Simulation summary

r2SCAN+D3(BJ)-ATM gives the Al_B defect (site 2 of 2) in orthorhombic CuB4O7 [Cmcm, no. 63] (1 in every 16 substituted) a net spin magnetization integrated over the cell of 4 Bohr magnetons and a maximum local spin moment of 0.735 Bohr magnetons.
DFT-HSE06 gives the Ba_K defect in cubic RuYKH6 [F-43m, no. 216] (1 in every 8 substituted) (remark: doubtful) a net spin magnetization integrated over the cell of 0.249 Bohr magnetons and a maximum local spin moment of 0.015 Bohr magnetons.
DFT-PBEsol predicts that the Ta_W defect in triclinic WCuO4 (1 in every 4 substituted) (remark: not the ground state; doubtful: two programs disagree under PBEsol) has a net spin magnetization integrated over the cell of 2.902 Bohr magnetons.
DFT-r2SCAN predicts that the V_Y^0 defect in trigonal Y2SSeH2 [P-3m1, no. 164] (24-atom host supercell) (remark: doubtful: the moment doesn't fit the electron count, so bands are partly filled on this k-mesh) has a net spin magnetization integrated over the cell of 2.778 Bohr magnetons and a maximum local spin moment of 0.434 Bohr magnetons.
DFT-r2SCAN predicts that the Sb_Se defect in tetragonal Mg2SeTe [P4/mmm, no. 123] (dopant: Sb, 6.25%) has a net spin magnetization integrated over the cell of 1 Bohr magnetons and a maximum local spin moment of 0.381 Bohr magnetons.
Hartree-Fock gives Ti substituting for Sc in thortveitite-type Sc2Ge2O7 [C2/m] (1 in 6) a net spin magnetization integrated over the cell of 1 Bohr magnetons and a maximum local spin moment of 0.792 Bohr magnetons.
DFT-r2SCAN gives Si substituting for Sb in RbSrSb [P4/nmm] (1 in 8) a net spin magnetization integrated over the cell of 0.999 Bohr magnetons and a maximum local spin moment of 0.180 Bohr magnetons.
DFT (LDA) predicts that the V_As^0 defect (site 2 of 5) in trigonal In8P3As5 [P3m1, no. 156] (48-atom host supercell) (remark: doubtful) has a net spin magnetization integrated over the cell of 0.290 Bohr magnetons and a maximum local spin moment of 0.048 Bohr magnetons.
DFT-PBEsol gives the Cu_Mg defect in tetragonal Mg2SrN2 [P4mm, no. 99] (dopant: Cu, 8.33%) a net spin magnetization integrated over the cell of 1 Bohr magnetons and a maximum local spin moment of 0.181 Bohr magnetons.
DFT-PBEsol predicts that the Cu_V^0 defect in orthorhombic Al2Cu5V [Pmmm, no. 47] (32-atom host supercell) (remark: doubtful) has a net spin magnetization integrated over the cell of 1.633 Bohr magnetons.
HSE03 gives the Cl_O defect (site 4 of 8) in monoclinic V2WNbO8 [Cm, no. 8] (1 in every 24 substituted) a net spin magnetization integrated over the cell of 16 Bohr magnetons and a maximum local spin moment of 2.046 Bohr magnetons.
r2SCAN+D3(BJ) predicts that the V_Se^0 defect (site 1 of 2) in a sheet of HBiSe2O6 (30-atom host supercell) has a net spin magnetization integrated over the cell of 2 Bohr magnetons and a maximum local spin moment of 0.653 Bohr magnetons.